DFT results

WC (P-6m2), H trapped at a vacancy of C, H next to 6 W and 8 C by r2SCAN+rVV10 on rescaled r2SCAN geometries (remark: not checked against measurements) -> binding energy of interstitial H to the vacancy (positive if they attract, without zero-point energy) 0.27 eV, binding energy of interstitial H to the vacancy (positive if they attract, with zero-point energy from r2SCAN) 0.44 eV
Sb ad-cluster of 2 atoms on Ti(0001), most favorable adsorption geometry found, cluster unreacted with the surface by DFT (PBEsol) (remark: the same calculation in r2SCAN+rVV10 missed its lab check; the program warned about an electronic state; the slab's magnetism may be an artefact) -> binding energy per atom against isolated adatoms (positive if bound) -0.01 eV, energy to detach one atom as an isolated adatom -0.02 eV, binding energy per atom against free atoms (positive if bound) 4.83 eV
monoclinic HfO2 (P21/c), P on O's site, threefold O site, charge +5, P relaxed off the site, like an interstitial beside a vacancy by r2SCAN meta-GGA -> distance from P to Hf (the nearest Hf among the neighbors of P and of its starting site) 2.56 Å, stretching force constant between P and Hf (the nearest Hf among the neighbors of P and of its starting site) 10.2 eV/Å², distance from P to O (the 4th nearest O among the neighbors of P and of its starting site) 2.74 Å, stretching force constant between P and O (the 4th nearest O among the neighbors of P and of its starting site) -0.1 eV/Å², distance from P to Hf (the 2nd nearest Hf among the neighbors of P and of its starting site) 2.79 Å, stretching force constant between P and Hf (the 2nd nearest Hf among the neighbors of P and of its starting site) 5.9 eV/Å²
the reaction MoNI3* → MoI3* + N* on Mo/N-terminated β-Mo2N(001) by harmonic transition-state theory on optB88-vdW//rev-vdW-DF2 (remark: the same calculation in rev-vdW-DF2 missed its lab check on barriers; the barrier may be far too high, as the path may not begin at the reactant's lowest pose; only an estimate, as no saddle converged) -> log10 of the backward rate constant in s⁻¹ (300 °C, per site at unit coverages) 7.7
amorphous InGaZnO4 of low density (5.24 g/cm³), O atom (bonded to 1 In, 1 Ga and 1 Zn; 3.62 Å from the defect) at an O vacancy holding one H (charge +1; as H on metal; the missing O was bonded to 1 In and 2 Zn; nearest metals Zn at 1.8 Å, In at 2.2 Å, Zn at 2.9 Å, Ga at 3.1 Å and Ga at 3.2 Å) by HSE06 on r2SCAN geometries (remark: such values missed their lab check; a learned potential made the glass) -> quadrupole coupling C_Q of ¹⁷O 4.41 MHz
HF adsorbed on Si-terminated IrSi(011) (axes b < a < c) by r2SCAN+rVV10//rev-vdW-DF2 (remark: the same calculation in rev-vdW-DF2 missed its lab check on binding energies) -> harmonic free energy of adsorption at 10 Pa (200 °C) 0.55 eV, harmonic free energy of adsorption at 10 Pa (300 °C) 0.74 eV, harmonic free energy of adsorption at 10 Pa (400 °C) 0.93 eV
isolated Ge⁰–Y⁰ atom pair, lowest-energy state found, separate α and β spatial orbitals by scalar-relativistic r2SCAN -> expectation value of S² (0.3 Å apart) 0.75, expectation value of S² (0.35 Å apart) 0.76, expectation value of S² (0.4 Å apart) 1.07, expectation value of S² (0.45 Å apart) 0.75, expectation value of S² (0.5 Å apart) 0.76, expectation value of S² (0.6 Å apart) 3.76
cubic indium oxide, nearest-neighbor v_{O}–H_{i} pair, spin state with total moment 1 μB for defect charge +2 and 0 μB for defect charge +1, metastable form of the defect at charge +1 by DD-r2SCAN (remark: one charge is never the lowest (negative U); the pair isn't bound at some charges; the host also self-traps holes; such values missed their lab check) -> emission width at 0 K (hole capture at charge +1) 0.40 eV